Simulation summary

- bixbyite In2O3 (Ia-3), N on O's site next to Si on In's site, charge +1, spin 1/2, on the In site with 6 O at a mean 2.19 Å, about C1 symmetry, nucleus: In with 5 O at 2.13 to 2.40 Å and 1 N at 2.14 Å, 2.14 Å from the atom with the most spin: HSE06 (remark: this charge is never the stable one) NQCC of ¹¹⁵In -168 MHz, EFG asymmetry (Vxx − Vyy)/Vzz 0.51, spin density integrated over the atom's Voronoi cell -0.004 electrons, site-projected net spin of s character (PAW sphere) -0.008 electrons, local p-channel spin population (PAW-sphere projection) -0.006 electrons, d contribution to the site's PAW-sphere spin magnetisation 0.003 electrons
- indium gallium zinc oxide (InGaZnO4) (#10), Zn(Ga)-H(i) complex, Ga and Zn ordered in rows, charge +1, spin 1/2, about C1 symmetry, nucleus: In with 6 O at 2.15 to 2.24 Å, 4.66 Å from the atom with the most spin: HSE06 NQCC of ¹¹⁵In 187 MHz, EFG asymmetry (Vxx − Vyy)/Vzz 0.56, spin density integrated over the atom's Voronoi cell -0.001 electrons, site-projected net spin of s character (PAW sphere) -0.001 electrons, d contribution to the site's PAW-sphere spin magnetisation 0.001 electrons
- B4 ZnO, In(Zn)-v(Zn) complex, charge +1, spin 1, about Cs symmetry, nucleus: In with 4 O at 1.99 to 2.14 Å, part of the defect, 4.57 Å from the atom with the most spin: DD-PBE0 on HSE06 geometries (remark: the sign means little, as η is near 1) NQCC of ¹¹⁵In 228 MHz